Computed values

α-cristobalite SiO2(101) with a single-silanol density of 4.9 nm⁻², band of the O-H stretch of OH bonded to Hf (the highest in wavenumber of 3 such; one mode per cell) at the reacting site before the step Hf-O-H* + InMe3 → Hf-O-InMe2* + CH4 (earlier: HfCl4 binds at O-H and loses Cl as HCl, then H2O replaces the grafted group's Cl with OH, releasing HCl (three times)), 1.6 nm² cell
functional: r²SCAN+rVV10
remark: such values missed their lab check in r2SCAN+rVV10
harmonic vibrational wavenumber ν̃: 3928 cm-1
Morse-estimated fundamental ν_01: 3743 cm-1
harmonic frequency with H replaced by D: 2864 cm-1

the gas-phase dissociative electron attachment e⁻ + AsMe2(SiMe3) → AsMe(SiMe3)⁻ + CH3
functional: B2GP-PLYP-D3(BJ)//ωB97X-D3(BJ)
remark: not checked against measurements
thermochemical onset at 0 K: 1.37 eV

Si₂Ge-back-bonded Ge dangling bond near the interface of SiO2 with strain-free Si0.75Ge0.25(001), 1.4 Å into the Si0.75Ge0.25 from interface 1, total charge 0, reaction: Ge• + H2O → Ge-OH + H
functional: HISS
remark: one path at one site in one model; the bonds that change differ from those named; the released atom ends up bonded, not free; more than one step, with one saddle converged; not checked against measurements
E_a (forward): 1.97 eV

SiHCl3 on bare wurtzite-structured ZnO(10-10), coverage 0.75 per nm², intact
functional: rev-vdW-DF2//r²SCAN+rVV10
remark: not checked against measurements; at best metastable, as a reacted form is lower in r2SCAN+rVV10
adsorption energy (negative if bound): -1.69 eV

reaction Hf(CpH)(NH2)Cl* → Hf(NH2)Cl* + CpH* on Hf/N-terminated HfN(100)
functional: r²SCAN+rVV10//rev-vdW-DF2
remark: this method puts whole depositions too far uphill
reaction energy at infinite separation of the adsorbed species: 0.32 eV

Mg3CdTe4 in P-43m, Y on Mg's site, an ordered alloy
functional: r²SCAN+rVV10
Bader charge of the Y atom in charge state +1: 1.87 e
Bader charge of the Y atom in charge state -1: 1.79 e

bare Ni(111) surface, ordered monolayer of the phosphonic acid C18H39O3P (R-PO(OH)2 → RPO3* + H2, R = octadecyl), 3.85 molecules per nm², 1 per cell
functional: optB88-vdW on rev-vdW-DF2 geometries
remark: not checked against measurements
ΔE_rxn per molecule (vs uncoated surface + gas, negative if favourable): -2.55 eV

zinc-blende InP in F-43m, Mg on In's site next to P on In's site, charge -1, C1 symmetry, local vibrational mode: the 11th highest of 14 found about its light atoms, in a phonon gap
functional: r²SCAN
remark: its lab check passed, but had no case like this; further local modes may be missing
ω_harm: 216 cm-1
harmonic vibrational wavenumber after ²⁴Mg → ²⁶Mg substitution of the defect Mg atom: 215 cm-1

gas-phase silylation Ru(acac)2(CO)2 + SiH2Cl2 → Ru(SiHCl2)(acac)(CO)2 + Hacac, Hacac: acetylacetone (enol), acac: acetylacetonate
functional: transition-state theory with Eckart tunneling on ωB97M-V//ωB97X-D3(BJ)
remark: not checked against measurements; part of the path wasn't followed, so the barrier may be higher
log₁₀ of the second-order rate constant (cm³ molecule⁻¹ s⁻¹) in the infinite-pressure limit at 100 °C: -27.4
log₁₀ of the second-order rate constant (cm³ molecule⁻¹ s⁻¹) in the infinite-pressure limit at 200 °C: -24.9
log₁₀ of the second-order rate constant (cm³ molecule⁻¹ s⁻¹) in the infinite-pressure limit at 300 °C: -23.2
log₁₀ of the second-order rate constant (cm³ molecule⁻¹ s⁻¹) in the infinite-pressure limit at 400 °C: -22.0

gaseous RhF(CO)3, name: tricarbonylfluororhodium
functional: binary-encounter-Bethe (BEB) theory on G0W0 levels//ωB97X-D3(BJ)
remark: not checked against measurements
maximum total EI cross section: 15.8 Å²
incident electron energy at maximum ionization cross section: 94 eV

breakdown of Co(CO)3(NO) already adsorbed on Co/Si-terminated CoSi2(110) into Co(CO)3* and NO*
functional: RPBE//rev-vdW-DF2
remark: this method puts whole depositions too far uphill; a bond is so stretched that an adsorbate may be little more than its pieces; a ligand is bound by another atom than usual
reaction energy at infinite separation of the adsorbed species: -0.86 eV

aqueous cleavage of the Sn-O bond of Sn(CH3)(OH)2-OSn(OH)2CH3 (a cluster model of a tin-oxo resist) by two HF, 3 further explicit waters, etchant at 1 mol/L, its parts already together, a path on which the metal first binds the new group
functional: ωB97M-V/C-PCM//B3LYP-D4
remark: this method missed its lab check; the metal has fewer neighbors than in many solids, so may react far more easily than its film; the metal may hold too few waters; ωB97M-V's barriers on metals are below measured ones; forms with a further bridge, which can be much lower, were left out
decadic logarithm of the Eyring–Polanyi rate per bond in s⁻¹ at 25 °C with the pre-formed etchant complex at 1 mol dm⁻³: 5.1